DFT results

Na2AcYTeS3 (Pm) | r2SCAN | density 4.481 g/cm³ | mean distance to the nearest neighbour 2.859 Å | lattice constant a 7.276 Å | lattice constant b 4.269 Å | lattice constant c 7.554 Å | β of the conventional cell 112.3 °
Mg<sub>2</sub>SnK<sub>2</sub>Te<sub>4</sub> (C2/m) | r2SCAN | density 3.980 g/cm³ | mean distance to the nearest neighbour 2.996 Å | lattice constant a 17.05 Å | lattice constant b 4.586 Å | lattice constant c 8.574 Å | β of the conventional cell 109.8 °
VSiC<sub>2</sub> (Pmn2<sub>1</sub>) | r2SCAN | density 3.921 g/cm³ | mean distance to the nearest neighbour 1.895 Å | lattice constant a 3.095 Å | lattice constant b 6.387 Å | lattice constant c 4.415 Å | mean distance from the V site to its 4 nearest neighbours 1.961 Å
SnLi<sub>2</sub>Rb<sub>2</sub>O<sub>4</sub> (C2/m) | r2SCAN | density 4.991 g/cm³ | mean distance to the nearest neighbour 2.157 Å | lattice constant a 12.10 Å | lattice constant b 3.321 Å | lattice constant c 6.436 Å | β of the conventional cell 109.0 °
lithium tetraselenophosphate (Pmn2<sub>1</sub>) | r2SCAN | density 3.291 g/cm³ | mean distance to the nearest neighbour 2.327 Å | lattice constant a 8.185 Å | lattice constant b 6.921 Å | lattice constant c 6.550 Å | mean distance from the Li site to its 6 nearest neighbours 2.996 Å
Zn<sub>2</sub>CaSr<sub>2</sub>P<sub>4</sub> (C2/m) | r2SCAN | density 3.947 g/cm³ | mean distance to the nearest neighbour 2.605 Å | lattice constant a 15.48 Å | lattice constant b 4.202 Å | lattice constant c 6.556 Å | β of the conventional cell 111.9 °
PtNbGe (P2<sub>1</sub>/m) | PBEsol | density 12.59 g/cm³ | mean distance to the nearest neighbour 2.561 Å | lattice constant a 4.188 Å | lattice constant b 3.508 Å | lattice constant c 6.594 Å | β of the conventional cell 100.9 °
Cs2KInBr3Cl (Pm) | r2SCAN | density 3.519 g/cm³ | mean distance to the nearest neighbour 3.297 Å | lattice constant a 8.435 Å | lattice constant b 4.846 Å | lattice constant c 8.503 Å | β of the conventional cell 109.4 °
Au<sub>3</sub>Ti<sub>2</sub>Mg (P4/mmm) | r2SCAN | density 11.48 g/cm³ | mean distance to the nearest neighbour 2.829 Å | lattice constant a 3.035 Å | lattice constant c 11.17 Å | mean distance from the Au site to its 12 nearest neighbours 2.905 Å
PtCaAs (P-6m2) | r2SCAN | density 8.047 g/cm³ | mean distance to the nearest neighbour 2.692 Å | lattice constant a 4.223 Å | lattice constant c 4.142 Å | mean distance from the Ca site to its 12 nearest neighbours 3.199 Å
ZnMg<sub>3</sub>S<sub>2</sub>Te<sub>2</sub> (R3m) | HSE06 | density 3.536 g/cm³ | mean distance to the nearest neighbour 2.501 Å | lattice constant a 4.230 Å | lattice constant c 41.61 Å | mean distance from the Mg site to its 4 nearest neighbours 2.613 Å
SrCO3 (C2/m) | HSE06 | density 3.584 g/cm³ | mean distance to the nearest neighbour 1.527 Å | lattice constant a 6.986 Å | lattice constant b 5.141 Å | lattice constant c 8.292 Å | β of the conventional cell 113.3 ° [experimental value: SrCO3 (Pnma): density = 3.7 g/cm³ (288 to 298 K)]
Zn<sub>2</sub>SnMgTe<sub>4</sub> (I-4) | r2SCAN | density 4.828 g/cm³ | mean distance to the nearest neighbour 2.731 Å | lattice constant a 6.569 Å | lattice constant c 12.50 Å | mean distance from the Mg site to its 4 nearest neighbours 2.828 Å
Na<sub>2</sub>HOCl (P2<sub>1</sub>/m) | r2SCAN | density 2.171 g/cm³ | mean distance to the nearest neighbour 1.854 Å | lattice constant a 5.833 Å | lattice constant b 3.634 Å | lattice constant c 7.266 Å | β of the conventional cell 102.1 °
SC16 gallium arsenide, +1% uniaxial strain along [001] | r2SCAN | density 5.663 g/cm³ | mean distance to the nearest neighbour 2.415 Å | shortest distance from As to its first shell of neighbours 2.415 Å | longest distance from As to its first shell of neighbours 2.522 Å | mean transverse strain -0.209 % [experimental value: unstrained GaAs (F-43m): density = 5.34 g/cm³ (single crystal)]
MoLuN<sub>3</sub> (Cmcm) | r2SCAN | density 8.019 g/cm³ | mean distance to the nearest neighbour 1.938 Å | lattice constant a 3.390 Å | lattice constant b 12.90 Å | lattice constant c 5.926 Å | mean distance from the Lu site to its 7 nearest neighbours 2.369 Å
Ga<sub>2</sub>In<sub>2</sub>SbAs<sub>3</sub> (Cm) | r2SCAN | density 5.499 g/cm³ | mean distance to the nearest neighbour 2.528 Å | lattice constant a 14.00 Å | lattice constant b 4.245 Å | lattice constant c 7.379 Å | β of the conventional cell 99.68 °
cesium tantalate (R-3) | HSE06 | density 6.363 g/cm³ | mean distance to the nearest neighbour 2.147 Å | lattice constant a 5.492 Å | lattice constant c 21.69 Å | mean distance from the Cs site to its 6 nearest neighbours 3.133 Å
AlCu<sub>2</sub>Ag (P4/mmm) | r2SCAN | density 7.975 g/cm³ | mean distance to the nearest neighbour 2.643 Å | lattice constant a 3.924 Å | lattice constant c 3.543 Å | mean distance from the Ag site to its 12 nearest neighbours 2.687 Å
ZrTi2PtO (I4/mcm) | r2SCAN | density 9.013 g/cm³ | mean distance to the nearest neighbour 2.245 Å | lattice constant a 5.637 Å | lattice constant c 9.232 Å | mean distance from the Pt site to its 8 nearest neighbours 2.777 Å
ReTaS<sub>3</sub>Se (P3m1) | r²SCAN+D3(BJ) | density 7.788 g/cm³ | mean distance to the nearest neighbour 2.443 Å | lattice constant a 3.318 Å | lattice constant c 12.12 Å | mean distance from the Re site to its 6 nearest neighbours 2.395 Å
BiIn<sub>2</sub>LaS<sub>4</sub> (P2/m) | r2SCAN | density 5.265 g/cm³ | mean distance to the nearest neighbour 2.949 Å | lattice constant a 7.227 Å | lattice constant b 4.182 Å | lattice constant c 7.755 Å | β of the conventional cell 108.3 °
Cu<sub>8</sub>Co (I4/mmm) | r2SCAN | density 9.116 g/cm³ | mean distance to the nearest neighbour 2.524 Å | lattice constant a 7.575 Å | lattice constant c 3.602 Å | mean distance from the Co site to its 12 nearest neighbours 2.533 Å
ScLaRb<sub>2</sub>S<sub>4</sub> (P-3m1) | r2SCAN | density 3.629 g/cm³ | mean distance to the nearest neighbour 2.920 Å | lattice constant a 4.084 Å | lattice constant c 15.30 Å | mean distance from the La site to its 6 nearest neighbours 2.870 Å